Calculated properties

Crystal & Symmetry & System & Theory & Remark & Result \\
\hline
Mn$_6$CoNi$_3$ & No. 99 & - & MEAM (force field) & - & arithmetic mean of the Voigt and Reuss shear moduli 55.41 GPa; polycrystalline Young's modulus (Hill) 148.8 GPa; elastic constant C$_{11}$ 251.6 GPa; elastic constant C$_{12}$ 90.47 GPa; elastic constant C$_{13}$ 130.5 GPa; elastic constant C$_{33}$ 208.8 GPa \\
C$_{18}$H$_{14}$O$_2$Se$_2$ & No. 2 & keeping the C$_{18}$H$_{14}$O$_2$S$_2$ lattice & HSE06+D3 & doubtful & reciprocal of the direction-averaged inverse hole effective mass 1.775 m0 \\
TiCuB & No. 160 & - & r2SCAN & - & DOS near E$_F$ (about ±0.2 eV) 0.501 states/eV per atom; total energy with respect to the P$\bar{3}$m1 structure 6.73 meV per atom \\
Cs2CaCd2S4 & C2/m & - & PBEsol & - & atomic volume 28.0 Å^3/atom \\